rhombohedral CdO8S2Sr in R-3, on the lattice of SrMgS2O8; PBEsol (remark: without LO-TO splitting); highest phonon wavenumber at q = 0 (without LO–TO splitting) 1161 cm^-1
PbHg3S2Te2 in Amm2; PBEsol (remark: without LO-TO splitting); highest phonon wavenumber at q = 0 (without LO–TO splitting) 274 cm^-1